{"compound": "Hf2VS2Se4", "space_group": "Cm, monoclinic", "system": "nanosheet, 2L", "method": "r2SCAN+D3(BJ)", "workfunction [eV]": 6.0}